DFT results

Formula & Case & Functional & Remark & Result \\
\hline
clean Cu(100) & surface Cu atom (bonded to H and 8 Cu, and to Si of the adsorbate; 0.1 Å above the adsorbate-free surface's top heavy atom) beside reacted SiH2I2 (split into SiH2 (on Cu) and 2 × I (on Cu)), adsorbate coverage of 0.99 per nm² & r²SCAN ΔSCF on r²SCAN+rVV10 geometries & its lab check passed, but had no case like this; other products may be lower & core-level Cu 2p3/2 binding energy (from the Fermi level, calibrated to one measured line) 933.07 eV; core-level Cu 2p3/2 binding-energy shift (relative to the substrate's own line) 0.27 eV; initial-state part of the Cu 2p3/2 shift (relative to the substrate's own line) 0.32 eV; final-state (screening) part of the Cu 2p3/2 shift (relative to the substrate's own line) -0.05 eV \\
clean (111) surface of Cu$_2$O & surface Cu atom (bonded to 2 O; 0.6 Å below the adsorbate-free surface's top heavy atom) beside reacted 1,3-dimethylimidazol-2-ylidene (turned into C5H8N2O (with O from the slab, with no bond to the surface)), adsorbate coverage of 0.81 per nm² & r²SCAN ΔSCF on r²SCAN+rVV10 geometries & its lab check passed, but had no case like this; another termination may be more stable; the surface is metastable, as it has a lower form; includes a rearrangement of the slab; its calibration, in a metal, may not carry over; other products may be lower; less sure for a transition metal in a compound & core-level Cu 2p3/2 binding energy (from the vacuum level of the adsorbate-free surface, calibrated to one measured line) 937.58 eV \\